{"compound": "amorphous SiO₂ with 4.1 OH/nm²", "system": "band of the O-H stretch of weakly hydrogen-bonded OH bonded to Si (one mode per cell) at the reacting site after the step O-H* + O-Ru(EtCp)* → (O)2Ru* + EtCpH (earlier: Ru(EtCp)(dmpd) binds at O-H and loses dmpd as Hdmpd; dmpd = 2,4-dimethylpentadienyl), cell area 1.5 nm²", "method": "DFT (PBEsol)", "remark": "not checked against measurements; one small patch, and a learned potential made the glass; the product may have lower forms", "infrared intensity (per cell, field normal to the surface) [km/mol]": 64}
{"compound": "amorphous InGaZnO₄ with a low mass density of 5.53 g cm⁻³", "system": "In atom (with a share of the trapped electrons; neighbours O at 2.12, 2.18, 2.25 and 2.41 Å; nearest metal In at 2.84 Å; 1.97 Å from the defect) at an O vacancy with one H 2.5 Å away (charge -1; as H on metal; the missing O was bonded to 4 In; the metals nearest to the vacant site are In at 1.9 Å, In at 2.0 Å, In at 2.5 Å, In at 2.7 Å and Ga at 3.6 Å)", "method": "LAK on r2SCAN geometries", "remark": "such values missed their lab check, which had only other elements; a learned potential made the glass; metals trap two of the electrons, and in HSE06 such forms are almost never as stable as charge +1; includes a lasting rearrangement of the glass", "quadrupole coupling C_Q of ¹¹⁵In [MHz]": -273, "field-gradient asymmetry η": 0.84}
{"compound": "uncovered (111) face of platinum", "system": "N atom (in H3NSi3; bonded to 3 Si, and to Pt of the surface) of reacted trisilylamine (split into H3NSi3 (on Pt) and 6 × H (on Pt)), θ = 0.94 nm⁻²", "method": "PBEsol ΔSCF on r2SCAN+rVV10 geometries", "remark": "not checked against measurements; other products may be lower", "core-level N 1s binding-energy shift (relative to N bonded to 3 Si in gaseous SiH3(NSi2H6), after adding the adsorbate-free surface's work function) [eV]": -0.96}
{"compound": "amorphous In-Ga-Zn oxide (In:Ga:Zn = 1:1:2)", "system": "H that isn't a hydroxyl's at an O vacancy holding one H (charge 0; with one electron trapped on metals)", "method": "r2SCAN meta-GGA", "remark": "not checked against measurements; a learned potential made the glass; such forms are almost never the stable ones; some sites may ionize in a larger cell; some sites have a separate and much higher structure than the next lower charge's", "isotropic ¹H hyperfine coupling (mean over 22 sites) [MHz]": 44, "isotropic ¹H hyperfine coupling (lowest of 22 sites) [MHz]": 4.0, "isotropic ¹H hyperfine coupling (highest of 22 sites) [MHz]": 221, "scatter (1σ) of the isotropic ¹H hyperfine coupling (over 22 sites) [MHz]": 52, "isotropic ¹H hyperfine coupling (mean over the 4 sites where it's bonded to 1 Ga and 1 Zn) [MHz]": 32, "isotropic ¹H hyperfine coupling (mean over the 3 sites where it's bonded to 1 In and 1 Zn) [MHz]": 61}
{"compound": "a-In–Ga–Zn–O with cation ratio In:Ga:Zn = 1:4:1", "system": "O atom (bonded to 1 In, 1 Ga and 2 Zn at 1.81 to 2.27 Å), pristine, quenched model 4", "method": "HSE06 on r2SCAN geometries", "remark": "such values missed their lab check; a learned potential made the glass", "quadrupole coupling C_Q of ¹⁷O [MHz]": 3.95}
{"compound": "bare NiAl(110) surface", "system": "ordered monolayer of the amine C12H27N (R-NH2 → RNH2*, R = dodecyl), 3.46 × 10¹⁴ molecules/cm², 2 per cell", "method": "BEEF-vdW on rev-vdW-DF2 geometries", "remark": "this kind of calculation missed its lab check; such changes were mostly too negative", "change in work function on coating [eV]": -2.50}
{"compound": "reaction Ir(cod)(Cp)* → Ir(Cp)* + cod* on Ir(211)", "system": "cod: 1,5-cyclooctadiene", "method": "harmonic transition-state theory on RPBE//rev-vdW-DF2", "remark": "the barrier may be far too high, as the path may not begin at the reactant's lowest pose; only an estimate, as no saddle converged", "log10 of the backward rate constant in s⁻¹ (300 °C, per site at unit coverages)": -43.1, "log10 of the reaction probability per collision from the gas (300 °C)": -34.9}
{"compound": "S at the asymmetric 104° grain boundary (2 -3 5)/(-1 0 -1) in MnP-type NiSi", "system": "lowest-energy solute arrangement identified, 3.16 per nm²", "method": "DFT (PBEsol)", "remark": "not checked against measurements; the solute changed the boundary's structure; counted from an added atom in the bulk, though it's lower there on a host's site; a lower structure may exist", "segregation energy from an interstitial site in bulk NiSi (negative if bound) (mean per solute atom) [eV]": -3.06}
{"compound": "TiSi₂", "space_group": "Fddd", "system": "Bi substitutional on Si", "method": "r2SCAN meta-GGA", "remark": "not checked against measurements", "solution energy (against bulk Bi and bulk Si) [eV]": 2.44}
{"compound": "4H-SiC", "space_group": "P6₃mc", "system": "Si antisite on the C site paired with a Mg substitutional on Si, Si on h and C on k, m = 2 μB at charge +2, m = 1 μB at charge +1, q = +2 in a metastable configuration", "method": "HISS", "remark": "it has rearranged away from the named sites; one charge is never the lowest (negative U); this method missed its lab check", "transition level above valence band (+2/+1) [eV]": 1.08, "transition level below conduction band (+2/+1) [eV]": 2.60}
{"compound": "initially bare Si(100), with buckled dimers (p(2×2)), then modified (added Br: 5.1 per nm²)", "system": "recoil ejection of Br from the surface, kick along the outward normal to the Br atom, which has 1 Br-Si bond to the surface and is outermost, 1.18 nm² cell at 0 K", "method": "r2SCAN meta-GGA", "remark": "Bader's method divides the host's own bonds unreliably", "mean Bader charge of the Si bonded to it (before the kick) [e]": 0.66}
{"compound": "a-Al₂O₃ on monolayer MoS₂", "system": "S on O's site (charge 0; 1.0 Å into the amorphous Al2O3 from the interface; nearest its centre are S at 0.0 Å, Al at 2.2 Å and Al at 2.3 Å) in a stack", "method": "PBEsol on HSE06+D3(BJ) geometries", "remark": "atoms' shifts narrowly missed their lab check; one small model of the interface", "initial-state Al 2p binding-energy shift caused by the defect (one atom 2.2 Å from the defect's centre) [eV]": 0.05, "initial-state Al 2p binding-energy shift caused by the defect (one atom 2.3 Å from the defect's centre) [eV]": 0.15, "initial-state Al 2p binding-energy shift caused by the defect (one atom 2.4 Å from the defect's centre) [eV]": -0.01, "initial-state O 1s binding-energy shift caused by the defect (one atom 2.8 Å from the defect's centre) [eV]": 0.00, "initial-state O 1s binding-energy shift caused by the defect (one atom 3.1 Å from the defect's centre, the lower in value of 2 sorts there) [eV]": -0.21, "initial-state O 1s binding-energy shift caused by the defect (one atom 3.1 Å from the defect's centre, the higher in value of 2 sorts there) [eV]": 0.08}